First-principles data

Calculations on Co3InC (Pm-3m) with r2SCAN yield a largest atomic moment of 1.04 μB, a magnetisation of 0.62 T, a size of the spin polarisation at Fermi level of 1 % and a lead of parallel spins over the best other order of 31 meV per magnetic atom.
With PBE linear response, mean field, we obtain for SnAuMn (F-43m) (transition: Curie) a mean-field Curie temperature by linear response of 897 K.
Calculations on LaCN₂Cl (P2₁/m) with DD-r²SCANH with spin-orbit coupling yield a theoretical band gap of 5.48 eV.
Calculations on Y2Pt3Cu14 (R-3m) with r2SCAN yield a volume of 14.3 Å³/atom.